crystal; space group; theory; mean separation ⟨d⟩ between selenium and its 6 closest neighbors [Å]
Na₂Bi₂Se₃S; Imm2; LDA; 2.909
MgPb4SnSe6; P2/m; PBE; 3.046
Na₃Y₃Se₂S₄; P1̄; r2SCAN; 2.908